[DFT (LDA)] monoclinic La1 O2(010) surface (C2/m, #12), thickness t = 6.1 Å (remark: doubtful: it includes the strain energy of another functional's geometry): surface energy = 1.23 J/m2
[DFT-PBEsol] NiAgCu4 (P-3m1): lowest optical phonon at the zone centre (negative if imaginary) = 50.73 cm⁻¹
[DFT-PBEsol] Sn6S2SeTe3 (C2/m), P substituting for Te (site 2 of 2), 1 in 9: substitution energy = 0.65 eV
[HSE06+D3(BJ)] trigonal Hf1 S2 Se2 Ta1 (P-3m1, #164): density of states within about 0.4 eV of the Fermi level = 0.261 states/eV per atom
[DFT-HSE06] γ-GaSe (R3m, #160), ruthenium on the selenium site (site 2 of 2), site fraction 1/14: calculated gap between filled and empty levels = 0.788 eV, net spin moment of the cell = 2 μB, largest spin moment on one atom = 1.762 μB
[DFT-PBEsol] RuNi2Ga3 (P4/mmm), (101) surface, 8.4 Å film: work function = 4.60 eV
[HISS] L10 VIr, cadmium on the iridium site, site fraction 1/16: density of states within about 0.4 eV of the Fermi level = 0.432 states/eV per atom
[DFT (LDA)] orthorhombic As1 Ga3 N1 Sb1(010) surface (Imm2, #44), thickness t = 3.9 Å (remark: doubtful): work function = 4.31 eV